Calculated properties

Crystal	Symmetry	Case	Method	Remark	Result
Ge	-	Mn(i), at the measured lattice, charge +1, spin 2, about C3v symmetry, nucleus: Mn with 10 Ge at 2.46 to 2.89 Å, part of the defect and with the most spin	DD-PBE0 on HSE06 geometries	-	N↑ − N↓ in the atom's Voronoi cell 3.680 electrons
Al8SbAs7	F-43m	Mo(Al), an ordered alloy, on the 16e site with 3 As + 1 Sb neighbours at a mean 2.49 Å	r2SCAN with HSE06 band edges	such peaks were too low in GaN	photoluminescence peak energy for radiative recombination of a valence-band hole with the defect in charge state 0 0.91 eV
SiH2I2 adsorbed on Si/Ti-terminated Ti5Si3(0001)	-	-	detailed balance with unit sticking on optB88-vdW//rev-vdW-DF2	the same calculation in rev-vdW-DF2 missed its lab check on binding energies; the program warned about an electronic state; an adsorbate has partly split; some starts fell apart, so it may be short-lived	lg(k_des/s⁻¹) at T = 200 °C -15.5; lg(k_des/s⁻¹) at T = 300 °C -9.8; lg(k_des/s⁻¹) at T = 400 °C -5.9
amorphous In-Zn oxide (In:Zn = 1:5)	-	O atom (bonded to 1 In and 3 Zn; 3.26 Å from the defect) at an O vacancy (charge 0; the missing O was bonded to 4 Zn; nearest metals Zn at 1.6 Å, Zn at 1.7 Å, Zn at 1.8 Å, Zn at 2.5 Å and In at 3.0 Å)	LAK on r2SCAN geometries	such values missed their lab check; a learned potential made the glass; it may ionize in a larger cell; the sign means little, as η is near 1	¹⁷O quadrupole coupling constant (C_Q) 2.03 MHz